Simulation summary

| formula | symmetry | functional | magnetization M [Bohr magnetons per atom] | experimental value |
|---|---|---|---|---|
| Na3Sc2V3O12 garnet | - | r2SCAN meta-GGA | 0.0 | - |
| scheelite-type rubidium periodate | - | r2SCAN+rVV10 | 0.0 | - |
| SrSeO4 (strontium selenate) | Cmcm | r2SCAN meta-GGA | 0.0 | - |
| BiFeO3 (bismuth ferrite) | R-3 | r2SCAN+U | 0.0 | BiFeO3 (perovskite): saturation moment per atom 0.01 μB (in a saturating field, 5 K, weak ferromagnetism of canted antiferromagnet, epitaxial film, SQUID magnetometry) |